Computed values

| Compound | Case | Functional | Remark | Result |
|---|---|---|---|---|
| the reaction CHCC* → CH* + C2* on N-terminated ε-TaN(10-11) | - | rev-vdW-DF2 | this method missed its lab check | E<sub>a</sub> from the adsorbed reactant 1.21 eV |
| reaction Si3H8* → SiH3SiH2* + SiH3* on Si-terminated PtSi(011) (axes b < a < c) precovered with 3.8 CH3 per nm² | surface cell area 1.58 nm² | rev-vdW-DF2 | this method missed its lab check on clean surfaces' barriers | E<sub>a</sub> from the adsorbed reactant 0.60 eV; E<sub>a</sub>,rev (from separately adsorbed products) 2.07 eV; energy of the activated complex relative to the reactant in the gas phase 0.07 eV; difference in gas-referenced transition-state energy between the covered and clean surfaces (covered − clean) -0.03 eV |
| reaction Mo(N(CH3)2)4* → Mo(N(CH3)2)3* + N(CH3)2* on Mo(321) precovered with 5.4 CH3 per nm² | surface cell area 1.67 nm² | RPBE//rev-vdW-DF2 | the layer rearranges into a higher form than its reference, and a lower one may exist; the search may have missed a lower arrangement of the layer; the reactant is unbound in this method, so this means little | E<sub>a</sub> from the adsorbed reactant 0.08 eV |
| H<sub>2</sub>O<sub>2</sub>* → 2 OH* on CH<sub>2</sub>CHCH<sub>2</sub>-precovered Rh(111) (3.0 CH<sub>2</sub>CHCH<sub>2</sub>/nm²) | surface cell area 1.01 nm² | rev-vdW-DF2 | this method missed its lab check on clean surfaces' barriers | E<sub>a</sub> from the adsorbed reactant 0.03 eV; E<sub>a</sub>,rev (from separately adsorbed products) 2.78 eV |
| the reaction Si3H8* → SiH3SiHSiH3* + H* on Ni-terminated δ-Ni2Si(100) (axes b < a < c) precovered with 5.7 Cl per nm² | 1.05 nm² cell | r2SCAN+rVV10//rev-vdW-DF2 | the same calculation in rev-vdW-DF2 missed its lab check on clean surfaces' barriers; an adsorbed state may be short-lived; it may split as it lands | E<sub>a</sub> from the adsorbed reactant 0.25 eV |
| dissociation of adsorbed SiH<sub>3</sub>N(CH<sub>3</sub>)<sub>2</sub> into adsorbed N(CH<sub>3</sub>)<sub>2</sub> and SiH<sub>3</sub> on the Si-terminated (112) surface of tetragonal WSi<sub>2</sub> carrying 18.5 W atoms per nm² | surface cell area 1.24 nm² | RPBE//rev-vdW-DF2 | a pose with a barely broken bond is lower; an adsorbed state may be short-lived; it may split as it lands; the barrier may be too high, as the path starts above the reactants' lowest state; the layer is metastable; further bonds break past the saddle | E<sub>a</sub> from the adsorbed reactant 1.00 eV |
| the reaction Ir(CH2CH)(C2H4)(acac)* → Ir(CH2CH)(acac)* + C2H4* on Ir(100) | acac: acetylacetonate | RPBE//rev-vdW-DF2 | DFT didn't follow the whole path | E<sub>a</sub> from the adsorbed reactant 0.64 eV |
| the reaction Ru(C2H5)Cp(CO)2* → Ru(C2H4)Cp(CO)2* + H* on Ru(10-15) precovered with 8.9 CO per nm² | 1.69 nm² cell | RPBE//rev-vdW-DF2 | the reactant is unbound in this method, so this means little | E<sub>a</sub> from the adsorbed reactant 1.39 eV |
| reaction TiCpCl3* → Ti(cyclo[CCHCHCHCH])Cl3* + H* on Si/Ti-terminated C54-TiSi2(131) (axes a < b < c) | - | RPBE//rev-vdW-DF2 | the barrier may be too low, as DFT didn't follow the whole path; a much lower path may exist; it probably has a faster way to split | E<sub>a</sub> from the adsorbed reactant 1.37 eV; energy of the activated complex relative to the reactant in the gas phase 0.43 eV |
| reaction Al(CH3CH(CH2)CH3)I* → AlI* + CH3CH(CH2)CH3* on Al/Cu-terminated η2-CuAl(001) (axes b < c < a) | - | optB88-vdW//rev-vdW-DF2 | the same calculation in rev-vdW-DF2 missed its lab check | E<sub>a</sub> from the adsorbed reactant 0.61 eV |
| the reaction Zr(MeCp)(CH3)* → Zr(MeCp)* + CH3* on Si-terminated ZrSi2(021) (axes c < a < b) | - | rev-vdW-DF2 | this method missed its lab check | E<sub>a</sub> from the adsorbed reactant 0.21 eV |
| the reaction CCCHCCF2* → CCCHCCF* + F* on Al/Cu-terminated θ-CuAl2(101) | - | rev-vdW-DF2 | this method missed its lab check; the saddle has no imaginary mode on a rigid slab | E<sub>a</sub> from the adsorbed reactant 0.57 eV |
| elementary step CH<sub>3</sub>O* + * → HCHO* + H* on Ni<sub>2</sub>Al<sub>3</sub>(10-11) with Al termination | - | r2SCAN+rVV10//rev-vdW-DF2 | the same calculation in rev-vdW-DF2 missed its lab check; the saddle is mainly another motion than the bond's breaking | E<sub>a</sub> from the adsorbed reactant 1.65 eV |
| surface dissociation step AlH<sub>3</sub>Cl* + * → AlH<sub>3</sub>* + Cl* on Al/Ru-terminated RuAl(110) | - | optB88-vdW//rev-vdW-DF2 | the same calculation in rev-vdW-DF2 missed its lab check; the saddle is mainly another motion than the bond's breaking | E<sub>a</sub> from the adsorbed reactant 0.07 eV |
| CH<sub>3</sub>C(CH<sub>3</sub>)NCCH<sub>3</sub>* → CH<sub>3</sub>C(CH<sub>3</sub>)N* + CH<sub>3</sub>C* on Al-terminated NiAl(100) | - | optB88-vdW//rev-vdW-DF2 | the same calculation in rev-vdW-DF2 missed its lab check; a structure isn't fully relaxed | E<sub>a</sub> from the adsorbed reactant 0.72 eV |
| reaction Pt(MeCp)(CH3)3* → Pt(cyclo[C(CH2)CHCHCHCH])(CH3)3* + H* on Pt(111) | - | r2SCAN+rVV10//rev-vdW-DF2 | the same calculation in rev-vdW-DF2 missed its lab check | E<sub>a</sub> from the adsorbed reactant 0.84 eV; energy of the activated complex relative to the reactant in the gas phase -1.03 eV |